amorphous SiO2 surface at a coverage of 4.1 OH per nm², C atom (bonded to 2 H, N and C; C-N 1.50 Å, C-C 1.52 Å) of intact adsorbed Hf(NEtMe)4, adsorbed at a surface density of 0.69 × 10¹⁴ per cm²; HSE06 ΔSCF on r2SCAN+rVV10 geometries (remark: its lab check passed, but had no case like this; one small patch, and a learned potential made the glass; the surface is metastable, as it has a lower form; at best metastable, as a reacted form is lower); C 1s XPS peak position on a binding-energy scale zeroed at the adsorbate-free surface's vacuum level and calibrated with one measured line 291.53 eV
gaseous bis(N,N'-diisopropylacetamidinato)magnesium (Mg(iPr-amd)2), C atom (bonded to 3 H and C; C-C 1.52 Å; one of 8 alike), isolated gas-phase molecule; RPBE ΔSCF on r2SCAN+rVV10 geometries (remark: its lab check passed, but lacked some of these elements); C 1s core ionization energy (vacuum-level reference, calibrated using one measured peak) 289.93 eV; carbon 1s core-electron binding energy shift (ΔCEBE) from C bonded to 4 H in gaseous CH4 -0.91 eV
bare m-HfO2(001) surface, C atom (bonded to 3 H and C) of intact adsorbed EtOH, adsorbed at a surface density of 0.95 × 10¹⁴ per cm²; HSE06 ΔSCF on r2SCAN+rVV10 geometries (remark: its lab check passed, but had no case like this; the surface is metastable, as it has a lower form; at best metastable, as a reacted form is lower); C 1s XPS peak position on a binding-energy scale zeroed at the adsorbate-free surface's vacuum level and calibrated with one measured line 291.03 eV
gaseous (3-aminopropyl)triethoxysilane (APTES), C atom (bonded to 2 H, O and C; one of 3 alike), isolated gas-phase molecule; PBEsol ΔSCF on r2SCAN+rVV10 geometries; C 1s core ionization energy (vacuum-level reference, calibrated using one measured peak) 291.83 eV; carbon 1s core-electron binding energy shift (ΔCEBE) from C bonded to 4 H in gaseous CH4 0.99 eV
bare Ru(0001), C atom (in C9H10O3Ru; bonded to O, and to 3 Ru of the surface) of reacted tricarbonyl(2,3-dimethylbutadiene)ruthenium (split into C8H10O2Ru (on Ru) and CO (on Ru)), coverage 0.99 per nm²; RPBE ΔSCF on r2SCAN+rVV10 geometries (remark: its lab check passed, but had no case like this; other products may be lower); C 1s binding energy (referenced to the Fermi level, calibrated to one measured line) 284.80 eV
gaseous methoxo(methyl)bis(methylcyclopentadienyl)zirconium (Zr(MeCp)2Me(OMe)), C atom (bonded to 3 C and Zr; one of 2 alike), isolated gas-phase molecule; r2SCAN ΔSCF on r2SCAN+rVV10 geometries (remark: its lab check passed, but lacked some of these elements); C 1s core ionization energy (vacuum-level reference, calibrated using one measured peak) 289.93 eV; carbon 1s core-electron binding energy shift (ΔCEBE) from C bonded to 4 H in gaseous CH4 -0.91 eV; initial-state part of BE(C 1s) − BE(1s of C bonded to 4 H in CH4 gas) 0.88 eV; C 1s core-level shift minus its initial-state part, relative to C bonded to 4 H in gas-phase CH4 -1.79 eV
bare Ir(111), C atom (in C10H8Ru; bonded to H, 2 C and Ru; C-C 1.42 to 1.43 Å, C-Ru 2.18 Å; one of 4 alike) of reacted RuCp2 (split into C10H8Ru (on Ir) and 2 × H (on Ir)), coverage 0.98 per nm²; RPBE ΔSCF on r2SCAN+rVV10 geometries (remark: its lab check passed, but had no case like this; other products may be lower; a charge-transfer final state, so the main line may lie higher); C 1s binding energy (referenced to the Fermi level, calibrated to one measured line) 285.12 eV
clean Co(0001), C atom (in C4H9S; bonded to 3 H and C) of reacted BuSH (split into C4H9S (on Co) and H (on Co)), adsorbed at a surface density of 1.19 × 10¹⁴ per cm²; PBEsol ΔSCF on r2SCAN+rVV10 geometries (remark: its lab check passed, but had no case like this; other products may be lower; the hole is probably overscreened in this small cell); C 1s binding energy (referenced to the Fermi level, calibrated to one measured line) 284.45 eV
gaseous tris(diethylamido)aluminium (Al(NEt2)3), C atom (bonded to 3 H and C; one of 6 alike), isolated gas-phase molecule; HSE06 ΔSCF on r2SCAN+rVV10 geometries (remark: its lab check passed, but lacked some of these elements); C 1s core ionization energy (vacuum-level reference, calibrated using one measured peak) 290.11 eV; carbon 1s core-electron binding energy shift (ΔCEBE) from C bonded to 4 H in gaseous CH4 -0.73 eV
Si3N4(0001) (β phase, NH2: 6.0 nm⁻², NH: 6.0 nm⁻²), C atom (in C6O6W; bonded to O and W, and to N of the surface) of reacted W(CO)6 (turned into C6H2NO6W (with NH2 from the slab, on Si)), adsorbed at a surface density of 0.67 × 10¹⁴ per cm²; r2SCAN ΔSCF on r2SCAN+rVV10 geometries (remark: its lab check passed, but had no case like this; other products may be lower; less sure, as electrons probably drifted into a level that the hole pulls down); C 1s XPS peak position on a binding-energy scale zeroed at the adsorbate-free surface's vacuum level and calibrated with one measured line 290.86 eV
bare NiSi(010), in the setting Pnma, whose b is the shortest axis, C atom (bonded to 3 H and Zn) of intact adsorbed ZnMe2, coverage 0.89 per nm²; RPBE ΔSCF on r2SCAN+rVV10 geometries (remark: its lab check passed, but had no case like this; the thin slab distorts; the surface is metastable, as it has a lower form; at best metastable, as a reacted form is lower); C 1s binding energy (referenced to the Fermi level, calibrated to one measured line) 282.81 eV
clean (001)-oriented C54 TiSi2 surface, C atom (in C6H7; bonded to 3 C, and to Ti of the surface) of reacted Pt(MeCp)Me3 (split into C3H9Pt (on Si and Ti) and C6H7 (on Ti)), adsorbed at a surface density of 0.64 × 10¹⁴ per cm²; PBEsol ΔSCF on r2SCAN+rVV10 geometries (remark: its lab check passed, but had no case like this; the thin slab distorts; the surface is metastable, as it has a lower form; other products may be lower); C 1s binding energy (referenced to the Fermi level, calibrated to one measured line) 284.79 eV
clean Mo(110), C atom (bonded to 3 H and C) of intact adsorbed BuSH, adsorbed at a surface density of 0.89 × 10¹⁴ per cm²; r2SCAN ΔSCF on r2SCAN+rVV10 geometries (remark: its lab check passed, but had no case like this; at best metastable, as a reacted form is lower; the hole is probably overscreened in this small cell); C 1s binding energy (referenced to the Fermi level, calibrated to one measured line) 285.03 eV
Si(100)-(2×1) slab with one OH at the same end of every dimer in a row and one H at the opposite end, C atom (in C4F5; bonded to 2 F and C; 1.9 Å above the adsorbate-free surface's top heavy atom) of reacted hexafluorobutadiene (split into C4F5 (on Si) and F (on Si)), adsorbed at a surface density of 0.85 × 10¹⁴ per cm²; r2SCAN ΔSCF on r2SCAN+rVV10 geometries (remark: its lab check passed, but had no case like this; other products may be lower; less sure, as electrons probably drifted into a level that the hole pulls down); C 1s XPS peak position on a binding-energy scale zeroed at the adsorbate-free surface's vacuum level and calibrated with one measured line 293.82 eV
gaseous (diethylamino)trimethylsilane (SiMe3(NEt2)), C atom (bonded to 2 H, N and C; one of 2 alike), isolated gas-phase molecule; HSE06 ΔSCF on r2SCAN+rVV10 geometries; C 1s core ionization energy (vacuum-level reference, calibrated using one measured peak) 291.12 eV; carbon 1s core-electron binding energy shift (ΔCEBE) from C bonded to 4 H in gaseous CH4 0.28 eV
bare monoclinic ZrO2(-111), C atom (in C3H10NSi; bonded to 3 H and Si; one of 3 alike) of reacted SiMe3(NHSiMe3) (split into C3H9Si (on O) and C3H10NSi (on Zr)), coverage 0.75 per nm²; r2SCAN ΔSCF on r2SCAN+rVV10 geometries (remark: its lab check passed, but had no case like this; other products may be lower); C 1s XPS peak position on a binding-energy scale zeroed at the adsorbate-free surface's vacuum level and calibrated with one measured line 289.11 eV
gaseous 1,3-butadiene, C atom (bonded to 2 H and C; one of 2 alike), isolated molecule; r2SCAN ΔSCF on r2SCAN+rVV10 geometries; C 1s core ionization energy (vacuum-level reference, calibrated using one measured peak) 290.09 eV; carbon 1s core-electron binding energy shift (ΔCEBE) from C bonded to 4 H in gaseous CH4 -0.75 eV; initial-state part of BE(C 1s) − BE(1s of C bonded to 4 H in CH4 gas) 0.60 eV; C 1s core-level shift minus its initial-state part, relative to C bonded to 4 H in gas-phase CH4 -1.35 eV
gaseous toluene, C atom (bonded to 3 C), isolated gas-phase molecule; HSE06 ΔSCF on r2SCAN+rVV10 geometries; C 1s core ionization energy (vacuum-level reference, calibrated using one measured peak) 290.42 eV; carbon 1s core-electron binding energy shift (ΔCEBE) from C bonded to 4 H in gaseous CH4 -0.42 eV
clean TiN(100), C atom (bonded to 3 H and S) of intact adsorbed MeSH, adsorbed at a surface density of 0.86 × 10¹⁴ per cm²; PBEsol ΔSCF on r2SCAN+rVV10 geometries (remark: its lab check passed, but had no case like this); C 1s binding energy (referenced to the Fermi level, calibrated to one measured line) 286.28 eV
Al2O3(0001) (α phase, clean surface), C atom (bonded to 3 H and C; one of 8 alike) of intact adsorbed Ti(OiPr)4, adsorbed at a surface density of 0.73 × 10¹⁴ per cm²; HSE06 ΔSCF on r2SCAN+rVV10 geometries (remark: its lab check passed, but had no case like this); C 1s XPS peak position on a binding-energy scale zeroed at the adsorbate-free surface's vacuum level and calibrated with one measured line 289.96 eV
gaseous vinyltrimethylsilane (SiMe3(vinyl)), C atom (bonded to H, C and Si), isolated gas-phase molecule; HSE06 ΔSCF on r2SCAN+rVV10 geometries; C 1s core ionization energy (vacuum-level reference, calibrated using one measured peak) 289.81 eV; carbon 1s core-electron binding energy shift (ΔCEBE) from C bonded to 4 H in gaseous CH4 -1.03 eV
bare a-InGaZnO4, C atom (bonded to H, 2 C and Ru; one of 10 alike) of intact adsorbed RuCp2, adsorbed at a surface density of 0.86 × 10¹⁴ per cm²; PBEsol ΔSCF on r2SCAN+rVV10 geometries (remark: its lab check passed, but had no case like this; one small patch, and a learned potential made the glass; a bond of the surface opens); C 1s XPS peak position on a binding-energy scale zeroed at the adsorbate-free surface's vacuum level and calibrated with one measured line 291.29 eV
gaseous tris(dimethylamido)antimony (Sb(NMe2)3), C atom (bonded to 3 H and N; one of 6 alike), isolated gas-phase molecule; HSE06 ΔSCF on r2SCAN+rVV10 geometries (remark: its lab check passed, but lacked some of these elements); C 1s core ionization energy (vacuum-level reference, calibrated using one measured peak) 290.89 eV; carbon 1s core-electron binding energy shift (ΔCEBE) from C bonded to 4 H in gaseous CH4 0.05 eV
gaseous 2,2,6,6-tetramethyl-3,5-heptanedione (enol) (Hthd), C atom (bonded to 3 H and C; C-C 1.54 Å; the lower in binding energy of 2 such; one of 3 alike), isolated gas-phase molecule; RPBE ΔSCF on r2SCAN+rVV10 geometries; C 1s core ionization energy (vacuum-level reference, calibrated using one measured peak) 290.32 eV; carbon 1s core-electron binding energy shift (ΔCEBE) from C bonded to 4 H in gaseous CH4 -0.52 eV